[HSE06] interstitial Zn near the interface of amorphous SiO2 on amorphous InGaZnO4 (model 2), 0.7 Å into the amorphous SiO2 from interface 1, bonded to 4 O at charge +2, bonded to 4 O at charge 0 (remark: one site in one model; a metastable level; includes a wider rearrangement of the stack; not converged with the cell's size; this method missed its lab check): transition level above valence band of amorphous InGaZnO4 (+1/0) = 1.97 eV, transition level below conduction band of amorphous InGaZnO4 (+1/0) = 0.65 eV, transition level above valence band of amorphous SiO2 (+1/0) = 3.41 eV, transition level below conduction band of amorphous SiO2 (+1/0) = 4.07 eV
[DD-r2SCAN] monoclinic hafnia, pair made of the lithium interstitial and hafnium-site tin, total spin moment of 1 μB in the 0 charge state and 0 μB in the -1 charge state, with a metastable structure in the 0 charge state (remark: one charge is never the lowest (negative U); such barriers missed their lab check, and real ones can be far lower): classical capture barrier from the configuration-coordinate curves (electron capture at charge 0) = 0.19 eV, Marcus capture barrier (electron capture at charge 0) = 0.14 eV
[rev-vdW-DF2] SiH3/C54-TiSi2(111) (Si termination, F precoverage 15.4 nm⁻²), cell cross-section 1.36 nm^2 (remark: the surface itself rearranges; the layer rearranges into a lower form than its reference; the layer has a lower arrangement that the search missed; may include a further rebuilding of the surface): shortest bond from adsorbate Si to surface Si = 2.36 Å, Si-H bond length within the adsorbate = 1.49 Å
[r2SCAN ΔSCF] 4H-silicon carbide (P63mc, no. 186), pair made of a native carbon interstitial and silicon-site titanium, 4H polytype, charge 0, on the Si site with 4 C at 1.88 to 1.89 Å and the C site with 4 Si at 1.89 Å, atom: C with 3 Si at 1.83 Å and 1 Ti at 2.06 Å, 2.1 Å from the defect (remark: such values missed their lab check): core-level C 1s binding-energy shift (relative to the same site in the perfect crystal) = -1.04 eV, core-level C 1s binding-energy shift (relative to the mean over C's sites in the perfect crystal) = -1.07 eV, initial-state part of the C 1s shift (relative to the same site in the perfect crystal) = -0.94 eV, final-state (screening) part of the C 1s shift (relative to the same site in the perfect crystal) = -0.10 eV